Q: What does HSE06+D3(BJ) give for ordered AlTe0.5Se0.5 in R3m (on the lattice of Ga2TeSe)?
A: The computed E_g (direct) is 1.843 eV.